- PdIn2, (111) film, about 7 Å thick: OFR2 (remark: doubtful) average DOS within approximately ±0.2 eV of the Fermi level 0.560 states/eV per atom
- monoclinic intermetallic La3Ru2Cu4 (#12), (110)-oriented surface, 7.8 Å thick: TASK average DOS within approximately ±0.2 eV of the Fermi level 0.348 states/eV per atom
- monoclinic intermetallic Mg2Pd2In3 (#12), (100)-oriented surface, 13.7 Å thick: HSE06 (remark: doubtful) average DOS within approximately ±0.2 eV of the Fermi level 0.396 states/eV per atom
- cubic intermetallic Rh3Ga (#221), (111)-oriented surface, 10.9 Å thick: r2SCAN average DOS within approximately ±0.2 eV of the Fermi level 1.188 states/eV per atom
- tetragonal barium silver oxide (Ba2AgO4) (#139), (100)-oriented surface, 10.3 Å thick: MS-PBEl average DOS within approximately ±0.2 eV of the Fermi level 0.418 states/eV per atom
- trigonal Y2Cu2GeSn (#156): HSE06 average DOS within approximately ±0.2 eV of the Fermi level 0.108 states/eV per atom
- tetragonal intermetallic IrCoPtAl (#99), (110)-oriented surface, 7.8 Å thick: r2SCAN average DOS within approximately ±0.2 eV of the Fermi level 0.597 states/eV per atom, spin polarization near E_F -45.52 %, largest local spin magnetic moment μ_spin 2.204 μ_B
- tetragonal intermetallic SrZn2InGa (#107), (100)-oriented surface, 6.6 Å thick: r2SCAN+SOC (remark: doubtful) average DOS within approximately ±0.2 eV of the Fermi level 0.446 states/eV per atom
- orthorhombic intermetallic Co4PdNi (#38), (010)-oriented surface, 7.6 Å thick: r2SCAN average DOS within approximately ±0.2 eV of the Fermi level 0.841 states/eV per atom, spin polarization near E_F -64.02 %, largest local spin magnetic moment μ_spin 2.194 μ_B
- tetragonal uranium manganese phosphide (UMn4P2) (#136), (001)-oriented surface, 3.6 Å thick: PBEsol (remark: doubtful) average DOS within approximately ±0.2 eV of the Fermi level 1.361 states/eV per atom, spin polarization near E_F 7.34 %, largest local spin magnetic moment μ_spin 0.914 μ_B
- ScHCl (R-3m), sheet, 2 layers: r2SCAN+D3(BJ) average DOS within approximately ±0.2 eV of the Fermi level 0.197 states/eV per atom
- hexagonal Ta2CN (#187): BEEF-vdW average DOS within approximately ±0.2 eV of the Fermi level 0.521 states/eV per atom, average electron speed at the Fermi level 3.849 10⁵ m/s